First-principles data

Crystal	System	Method	Result
L21 Co2NbAl	-	DFT (r2SCAN)	G 111 GPa; Young modulus 282 GPa
NaCl-type CeC	(100) surface plane	DFT (r2SCAN)	r2SCAN E_ads(H2, molecular) -0.09 eV